Calculated properties

Al3As3Ga3PSb2 (Cm, no. 8), under uniaxial strain of +3% in the [100] direction, other dimensions fixed; HSE06; CBM effective mass 0.22 m_e
InSbTeZn (R3m, no. 160), lattice fixed to that of ZnInAsTe; r2SCAN; CBM effective mass 0.12 m_e